Calculations on the initial uptake of bis(acetylacetonato)dioxomolybdenum after the inhibitor aniline (100 Pa; a full layer wherever it stays) on bare Mo(110) vs. amorphous Si3N4 (4.3 nm⁻² NH2, 4.3 nm⁻² NH) (precursor at 10 Pa) with transition-state theory on rev-vdW-DF2//r2SCAN+rVV10 (no better than guessing on published processes) (remark: this method missed its lab check on sticking probabilities; first steps on ideal surfaces, not a film's selectivity; one patch of a glass that a learned potential made; the slab has a lower form; this approach missed its lab check on selectivity; uptake on Mo(110) is rough; uptake on Si3N4 may be too low) yield an orders of magnitude by which uptake on Mo(110) is faster than on Si3N4 at 150 °C of -6.2 and an orders of magnitude by which uptake on Mo(110) is faster than on Si3N4 at 250 °C of -5.5.
With r²SCAN, we obtain for RuAl (ruthenium aluminide) [Pm-3m] (in biaxial tension in (100), equal strains in the plane, free along its normal) (remark: run without spin, though a magnetic state lies lower at the highest stress; past the first instability in r2SCAN) a lowest phonon frequency at 12% biaxial strain (small-supercell wavevectors, translational modes excluded, negative if imaginary) of -1.22 THz and a lowest phonon frequency at 14% biaxial strain (small-supercell wavevectors, translational modes excluded, negative if imaginary) of -2.03 THz.
Calculations on the gas-phase protolysis Ru(EtCp)(dmpd) + HI → Ru(EtCp)I + Hdmpd (Hdmpd: 2,4-dimethyl-1,3-pentadiene, dmpd: 2,4-dimethylpentadienyl) with ωB97M-V//ωB97X-D3(BJ) yield an Eckart tunneling coefficient of the highest-lying transition state at 100 °C of 1, an Eckart tunneling coefficient of the highest-lying transition state at 200 °C of 1, an Eckart tunneling coefficient of the highest-lying transition state at 300 °C of 1 and an Eckart tunneling coefficient of the highest-lying transition state at 400 °C of 1.
Calculations on SiCl* on Mo(110) (1.12 nm² cell) with RPBE//rev-vdW-DF2 yield a mean formation energy per adsorbate at 3.6 per nm², referenced to SiH4(g), HCl(g) and H2(g) of -2.07 eV, a mean formation energy per adsorbate at 5.3 per nm², referenced to SiH4(g), HCl(g) and H2(g) of -1.95 eV, a mean formation energy per adsorbate at 7.1 per nm², referenced to SiH4(g), HCl(g) and H2(g) of -1.87 eV, a mean formation energy per adsorbate at 8.9 per nm², referenced to SiH4(g), HCl(g) and H2(g) of -1.57 eV and a mean formation energy per adsorbate at 10.7 per nm², referenced to SiH4(g), HCl(g) and H2(g) of -1.34 eV.